self-trapped holes (a peroxide at charge +2) in amorphous In-Ga-Zn oxide (In:Ga:Zn = 1:4:1), E_F at E_CBM, compared with the undefected film
functional: HISS
remark: a learned potential made the glass; not checked against measurements, and a related check on crystals missed
standard deviation over sites of the formation energy at the VBM, charge +2: 0.46 eV